At the r²SCAN level, Cs₃(HPO₄)(H₂PO₄) [Cm] shows an n-type DOS effective mass of 0.46 m_0, an effective density of states for electrons at T = 300 K of 7.8e+18 cm^-3, an energy separation between the two lowest conduction bands of 1.20 eV, a hole eff. mass of 26 m_0, a density of states effective mass of holes of 15 m_0 and a VB effective density of states at 300 K of 1.5e+21 cm^-3.